α-Sr2VO4 (I4/mmm), (100) surface, 7.6 Å film by vdW-DF => work function φ 2.0 eV
In2Sb4Se4Te5, sheet by HSE06 hybrid DFT (remark: doubtful) => IP 5.4 eV
Al2LaBaGe2(11-20) (P-3m1), film thickness 4.3 Å by DFT (PBEsol) => work function φ 3.5 eV
LiLuS2 (R-3m), N substituting for S, 1 in 14 by DFT (PBEsol) => substitution energy E_sub 3.1 eV